Calculated properties

formula, case, functional, remark, Mg 2p3/2 core-level shift with respect to the substrate line [eV], initial-state contribution to the Mg 2p3/2 core-level shift relative to the substrate peak [eV], "Mg 2p3/2 XPS shift due to final-state effects, measured from the substrate's own peak [eV]"
bare MgO(100), "surface Mg atom (bonded to 5 O; 2.2 Å below the adsorbate-free surface's top heavy atom) beside intact adsorbed ZrCp(NMe2)3, coverage 0.71 per nm²", r2SCAN ΔSCF on r2SCAN+rVV10 geometries, "its lab check passed, but had no case like this; a bond of the surface opens", 0.28, 0.35, -0.07